Computed values

H interstitial near the SiO2–Si(110) interface (0.3 Å into the Si from interface 1, bonded to 1 Si at charge +1, bonded to 1 Si at charge -1) was studied in HSE (remark: one site in one model; shallow levels aren't counted), where its stable charge with the Fermi level at the VBM of Si equals 1 e and its stable charge with the Fermi level at the CBM of Si equals -1 e.
Within HISS, P on Si's site with added H near the interface of HfO2 on Si(001) (0.4 Å into the Si from interface 1, the upper (001) face of Si against HfO2) (remark: one site in one model; shallow levels aren't counted; the passivant doesn't stay bonded at the defect; includes a wider rearrangement of the stack) is found to have a stable charge with the Fermi level at the VBM of Si of 2 e and a stable charge with the Fermi level at the CBM of Si of -2 e.
Within r²SCAN, N on Si's site near the interface of Si3N4 on Si(001) (4.3 Å into the Si from interface 1) (remark: one site in one model; shallow levels aren't counted) is found to have a stable charge with the Fermi level at the VBM of Si of 1 e and a stable charge with the Fermi level at the CBM of Si of -1 e.
Within TASK, a Si dangling bond (backed by three Si, a centre of the Pb family) with added O near the interface of Si4O5N2 layer on Si(001) (0.9 Å into the Si from interface 1) (remark: one site in one model; shallow levels aren't counted; a lower structure may be missing; the passivant also bonds to other atoms; its rebonding leaves an atom further out short of a bond) is found to have a stable charge with the Fermi level at the VBM of Si of 0.00 e and a stable charge with the Fermi level at the CBM of Si of -1 e.